Formula  System  Functional  Remark  Result
Si₂₂C₂₂O₃₃H₆₆ model of organosilicate glass (SiCOH) with a methyl-to-silicon ratio of 1  reaction Si-CH3 + HBr → Si-Br + CH4 of one molecule with one Si-CH3 bond, at one 1.84 Å bond picked for a low transition state, with the attacked Si bonded to 3 O and 1 C, and the leaving C to 3 H and 1 Si at angles of 111°, 111° and 112° to the bond  r2SCAN on r2SCAN+rVV10 geometries  not checked against measurements; the glass is a bond-switching model  ΔE(free molecule + empty glass → pre-reaction complex) -0.23 eV
SiH₂Cl₂(ads) → SiHCl₂(ads) + H(ads) on Mo₃Si(110) (Si termination, Br precoverage 7.4 nm⁻²)  1.35 nm² cell  r2SCAN+rVV10//rev-vdW-DF2  the same calculation in rev-vdW-DF2 missed its lab check on clean surfaces' barriers; the saddle has no imaginary mode on a rigid slab; the layer rearranges into a higher form than its reference, and a lower one may exist  energy barrier for the surface reaction from the adsorbed initial state 1.12 eV; transition-state energy referenced to the vapor-phase reactant 0.78 eV
polar orthorhombic (Pca21) ZrO2 with Nd on 6.25% of the cation sites and compensating vacancies on 1.56% of the O sites  clamped to the polar phase's (001) plane at +2% biaxial strain, in its own lowest orientation, one quasi-random Zr30Nd2O63 cell  DFT-r2SCAN  not checked against measurements; 4f levels left out  computed band gap (counting any defect levels) 3.84 eV
a-InGaZnO (In:Ga:Zn = 3:2:1)  O atom (bonded to 2 In and 1 Ga; to 2 In, 1 Ga and 1 Zn without the defect; 3.67 Å from the defect) at interstitial H (charge +1; as a hydroxyl; nearest metals In at 2.4 Å, In at 2.6 Å, Ga at 3.0 Å, In at 3.1 Å and In at 3.3 Å)  LAK on r2SCAN geometries  such values missed their lab check; a learned potential made the glass  ¹⁷O QCC (C_Q) -4.22 MHz
amorphous ternary oxide containing gallium and zinc in a mole ratio of 5 to 1  H atom (neighbours Ga at 1.62 Å (which has 3 O), Zn at 1.79 Å (3 O); nearest O at 2.58 and 2.61 Å) at an O vacancy with one H 2.2 Å away (charge 0; as H on metal; the missing O was bonded to 2 Ga and 1 Zn; the metals nearest to the vacant site are Ga at 1.8 Å, Ga at 2.0 Å, Zn at 2.4 Å, Ga at 3.1 Å and Ga at 3.1 Å)  HSE06 on r2SCAN geometries  not checked against measurements; a learned potential made the glass; this form is never the stable one in HSE06  isotropic hyperfine coupling a_iso(¹H) 5.1 MHz; A_min(¹H) (hyperfine principal value of smallest magnitude) 2.8 MHz; ¹H A-tensor principal value (middle by absolute value) 3.5 MHz; ¹H A-tensor principal value (largest by absolute value) 9.1 MHz
elementary step SiI₃OCH₃* → CH₃O* + SiI₃* over silicon-terminated ZrSi₂(021) indexed with c < a < b  -  RPBE//rev-vdW-DF2  the path may rise further; only an estimate, as no saddle converged; further bonds break past the saddle  transition-state energy referenced to the vapor-phase reactant 0.58 eV
amorphous ternary oxide containing indium and gallium in a mole ratio of 1 to 2  hydroxyl's O at interstitial H (charge +1)  r2SCAN with half a core hole  such values missed their lab check; a learned potential made the glass; some sites aren't minima in HSE06; some sites include a lasting rearrangement of the glass  maximum signed shift among 32 sites of the O K-edge NEXAFS onset from that of the same atom in the defect-free cell 2.92 eV; 1σ dispersion of the change in onset position of the oxygen K absorption edge over 32 sites 0.46 eV; shift of the O K-edge absorption onset relative to the same atom without the defect, mean over the 7 sites bonded to 2 Ga 2.10 eV; mean shift of the O K-edge absorption onset for the 7 sites coordinated by 2 In and 1 Ga, relative to the same atom in the defect-free structure 1.87 eV; mean shift of the O K-edge absorption onset for the 10 sites coordinated by 1 In and 1 Ga, relative to the same atom in the defect-free structure 1.84 eV; mean shift of the O K-edge absorption onset for the 4 sites coordinated by 1 In and 2 Ga, relative to the same atom in the defect-free structure 1.84 eV
gaseous As(NH2)(NHtBu)2  name: aminobis(tert-butylamino)arsine  ωB97X-D3(BJ)  -  zero-point vibrational energy (ZPVE) 8.303 eV